Crystal, Space group, Method, Remark, Mixing energy relative to CsGeTeS2 and CsGeSeS2 in the P1 structure [meV per atom]
Cs2Ge2TeSeS4, P1, DFT-HSE06, doubtful: it includes the strain energy of another functional's geometry, -2.806